DFT results

* HfRuAl2 (F-43m): DFT (LDA) volume per atom 15.1 Å³ per atom
* tetragonal Lu2SrS2H4 (I4/mmm, No. 139), +1% [100] uniaxial strain: DFT-HSE06 lowest optical-branch frequency at the BZ center (negative for an imaginary mode) 69.07 cm⁻¹
* HfS3 (P21/m), +4.5% uniaxial strain along [010]: TASK computed energy gap 2.16 eV [expt.: unstrained HfS3 (ZrSe3 type, P21/m): optical gap 2.8 eV (optical absorption)]
* monoclinic ordered Cd0.4Hg0.4Zn0.2Se (Cm, No. 8): DFT-HSE06 E_form -0.60 eV atom⁻¹
* monoclinic lanthanum aluminum telluride (LaAlTe2) (Pm, No. 6), -3.6% [001] uniaxial strain, lateral dimensions fixed: DFT (LDA) lowest optical-branch frequency at the BZ center (negative for an imaginary mode) 79.37 cm⁻¹
* cubic CaSiO3 perovskite (Pm-3m), +1% uniaxial strain along [001]: AK13 computed Eg^dir 5.932 eV
* orthorhombic tantalum vanadium selenide (Ta5VSe4) (Cmmm, No. 65): vdW-DF-C09 (remark: doubtful: it includes the strain energy of another functional's geometry) mixing energy relative to Ta3Se2 and V3Se2 in the I4/mmm structure 9.627 meV per atom
* rhombohedral scandium indium yttrium nitride (Sc2In2YN5) (R3m, No. 160): DFT-r2SCAN computed Eg^dir 2.093 eV
* tetragonal ordered Cs0.5Li0.5I (P4/nmm, No. 129), +3% [001] uniaxial strain: DFT-PBEsol computed energy gap 3.37 eV
* orthorhombic ZnPb3STeSe2 (Amm2, No. 38): r2SCAN+rVV10+SOC electron effective mass m* 0.20 m₀
* triclinic AlGaHgS3Se (P1, No. 1): DFT-HSE06 computed energy gap 2.58 eV
* orthorhombic Zr2Co2Sn intermetallic (Cmmm, No. 65): DFT-HSE06 (remark: doubtful: it relaxed to a cell whose proportions differ from the given one's by over 8%) D(E) averaged from about 0.2 eV below to about 0.2 eV above EF 0.390 states/eV per atom
* tetragonal LiNaSeO4 (I-4, No. 82): DFT-HSE06 computed Eg^dir 6.446 eV
* rhombohedral ordered Cd0.5Hg0.5Se0.25Te0.75 (R3m, No. 160): B3PW91 computed energy gap 0.56 eV
* Mo2WN6 (C222): DFT-r2SCAN (remark: doubtful) directionally averaged hole effective mass (harmonic mean) 0.772 m₀
* orthorhombic LaScNiCu intermetallic (Amm2, No. 38): DFT-HSE06 computed energy gap 0.00 eV